PET-MAD-S 1.6 (machine-learned potential) run on InCd2Ag3Ba3Ge6 (F222) finished: volume = 23.9 Å³/atom
HSE06 run on Ba3CaHf2O8 (P-3m1) finished: electron effective mass = 0.42 m_e
LDA run on RuMn4Zr5 (P4/mmm) (remark: doubtful) finished: magnetic moment = 0.18 μB/atom
r²SCAN run on ordered Ba0.5Sr0.5LaNO (R3m), ordered, space group R3m, 30% unlike pairs finished: formation energy = -2.17 eV/atom
PBEsol run on RuY (P63/mmc) (remark: without LO-TO splitting) finished: highest zone-center phonon = 316 cm-1
HSE06 run on CoPtAs (P4/nmm) (remark: doubtful: it includes the strain energy of another functional's geometry) finished: formation energy = -0.10 eV/atom
PET-OMat-S (machine-learned potential) run on CrZr6Sb2 (P-62m), uniaxially strained by -1% along [1-100] finished: energy relative to the unstrained cell = 0.638 meV/atom, uniaxial stress, positive in tension = -1.042 GPa
PBEsol+DMFT run on MnRb2Br4 (I4/mmm), in the unit cell of Rb2MnCl4 finished: largest lasting moment of a d shell in the paramagnet = 4.783 μB, largest instantaneous moment of a d shell = 4.804 μB
r²SCAN+D3(BJ) run on Sn2SSe3 (P3m1), on the lattice of W2SSe3 finished: mean distance to the nearest neighbour = 2.648 Å, mean distance from the Sn site to its 6 nearest neighbours = 2.666 Å
r²SCAN run on Al6AsP5 (Cm), uniaxially strained by +1% along [001] finished: electron effective mass = 0.32 m_e
HSE06 run on AlCd8 (I4/mmm) finished: formation energy = 0.05 eV/atom
r²SCAN run on Si2CN4 (Aea2), (010) in-plane biaxial strain of -1.5% finished: electron effective mass = 0.99 m_e
r²SCAN+rVV10 run on lanthanum metal (La) (I4/mmm) finished: theoretical band gap = 0.00 eV [lab value: La (phase not stated): band gap = 0 eV (a metal, no gap)]
PBEsol run on NbCu3SeTe3 (R3m) (remark: without LO-TO splitting) finished: highest zone-center phonon = 298 cm-1
BLYP run on RuCo2Ti3Si3 (Amm2) finished: volume = 13.9 Å³/atom
BEEF-vdW run on double perovskite BiKCs2Br6 finished: electron effective mass = 0.59 m_e